Compound; Space group; Case; Functional; Result
CrMoN2; P-3m1; +2.25% uniaxial strain along [1-100], other dimensions held; PBEsol; "mean density of states in a window of roughly ±0.2 eV centred on E_F 0.679 states/eV per atom; ⟨v_F⟩ 4.328 10⁵ m/s; elastic strain energy 8.340 meV atom⁻¹; σ_uniaxial (tensile > 0) 13.24 GPa"
Cu2CoMnO4; I-4m2; -; LDA+U; "mean density of states in a window of roughly ±0.2 eV centred on E_F 0.538 states/eV per atom; spin polarisation near the Fermi level -36.31 %; largest on-site spin moment 3.958 μ_B"